DFT results

At the r²SCAN level, Ti₄N in Pm3̄m shows an unscreened Drude plasma frequency ħω_p of 2.81 eV, a lowest plasmon frequency of 13.56 eV, a solar absorptivity of the opaque material of 45 %, a visible light transmittance of a 10 nm film of 27 % and an average interband ε₂ between 800 and 2500 nm of 37.

According to r2SCAN+rVV10, La2AsSe in I41/amd has an unscreened Drude plasma frequency ħω_p of 4.18 eV, a lowest unscreened intraband plasma energy over electric-field directions of 3.99 eV, a lowest plasmon frequency of 1.45 eV, a width of the transparent window on the high-energy side of the plasmon of 0.40 eV, a solar absorptivity of the opaque material of 59 % and a visible light transmittance of a 10 nm film of 62 %.

According to r²SCAN, MgPdCu in Cm has an unscreened Drude plasma frequency ħω_p of 6.43 eV, a lowest unscreened intraband plasma energy over electric-field directions of 4.95 eV, a lowest plasmon frequency of 9.13 eV, a −ε1/ε2 at 633 nm of 0.73, a solar absorptivity of the opaque material of 30 % and a visible light transmittance of a 10 nm film of 33 %.

According to r²SCAN, Mn₂RuN in R3m has an unscreened Drude plasma frequency ħω_p of 3.37 eV, a −ε1/ε2 at 633 nm of 0.03, a solar absorptivity of the opaque material of 37 %, a visible light transmittance of a 10 nm film of 17 % and an average interband ε₂ between 800 and 2500 nm of 56.